According to optB88-vdW, a (110) slab of tetragonal WRu2Ga (P4/mmm) (d_slab = 6.3 Å) has a density of states N(E) averaged over approximately EF ± 0.2 eV of 0.907 states/eV per atom.